At the DFT (r2SCAN) level, a (001)-oriented surface of MgGaAl (Pnma) shows a work function of 3.91 eV.